Calculated properties

Compound & Theory & Remark & Barrier for exchange with a surface atom [eV] \\
\hline
single Mn adatom on the Mo(211) surface & r²SCAN+rVV10 & this method missed its lab check on barriers; a lower route may have been missed; the slab's magnetism may be an artefact & 1.734 \\
single ruthenium adatom on a pseudomorphic nickel monolayer on ruthenium (0001) & r²SCAN+rVV10 & not checked against measurements; the adatom is metastable, as it's lower once it enters or rearranges the surface; it may sink or react before it hops; it's partly embedded in the top layer; the program warned about an electronic state; the added element's arrangement is assumed & 0.348 \\
a single W adatom on Cu(100) with Ni in a quarter of its top layer & DFT-PBEsol & not checked against measurements; probably depends on the cell's size; functionals disagree on its spin; the added element's arrangement is assumed & 0.454 \\